* Cs2TeCl4I2 (#139): PBEsol (remark: without LO-TO splitting) highest phonon wavenumber at q = 0 (without LO–TO splitting) 258 cm^-1
* MnPt7Si2 (#139): PET-OMat-S (machine-learned potential) (remark: not the ground state; without LO-TO splitting) highest phonon wavenumber at q = 0 (without LO–TO splitting) 396 cm^-1
* Hf4SbAsP2 (#187): PET-OMAD-S (machine-learned potential) (remark: without LO-TO splitting) highest phonon wavenumber at q = 0 (without LO–TO splitting) 384 cm^-1
* ZrSe2Cl2 (#12): PET-OMAD-S+D3(BJ) (machine-learned potential) (remark: without LO-TO splitting) highest phonon wavenumber at q = 0 (without LO–TO splitting) 311 cm^-1